Simulation summary

r²SCAN gives cubic Sc₃MgCu₄ in Im-3m, cubic an incompressibility of 90 GPa.

r²SCAN predicts that Pb3HfO8 in P2 has an incompressibility of 138 GPa.

r²SCAN gives orthorhombic AgCr₂F₇ in Imma, orthorhombic an incompressibility of 48 GPa.

r²SCAN gives SrRh3O6 in Pnma an incompressibility of 179 GPa.